Calculated properties

Within HSE12s, HfZrCSi [Pmn21] is found to have a calculated band gap of 0.00 eV.
TiNb₃B₄ (titanium niobium boride) [Cm] was studied in hybrid DFT (HSE06), where its calculated band gap equals 0.00 eV.
barium fluorogermanate (BaGeF₆) [Fm3̄m] was studied in hybrid DFT (HSE06), where its calculated band gap equals 8.67 eV.
Ti₂SiC [P4/mmm] (uniaxially strained by +1% along [100], zero transverse strain) was studied in MS1, where its calculated band gap equals 0.00 eV.
Within MS1, CaSc₂TiO₆ (calcium scandium titanium oxide) [R3̄] (same cell size and shape as CaSc₂HfO₆) is found to have a calculated band gap of 3.88 eV.
CdAs2 [I4122] (+0.8% uniaxial strain along [001]) was studied in DFT-PBEsol, where its calculated band gap equals 0.17 eV. As measured, unstrained CdAs2 (I4122) has a band gap of 1.0 eV (298 K).
Within DFT (LDA), intermetallic Ta₅Co [C2/m] is found to have a calculated band gap of 0.00 eV.
Within rVV10, ScAlSi [I4/mmm] is found to have a calculated band gap of 0.00 eV.
Within hybrid DFT (HSE06), TaSrP₂O₈ [C2/m] is found to have a calculated band gap of 0.00 eV.
PtSe2 [R-3m] (at 0.5 GPa) was studied in HSE06+D3(BJ), where its calculated band gap equals 0.21 eV. When PtSe2 (1T, P-3m1) is measured, the band gap is 0.62 eV (film, bilayer, scanning tunneling spectroscopy).
LaYO3 [R-3] was studied in DD-RSH-CAM, where its calculated band gap equals 6.71 eV.
intermetallic Zr₂MoRh [P4/mmm] (same cell size and shape as Zr₂MoAg) was studied in HISS, where its calculated band gap equals 0.00 eV.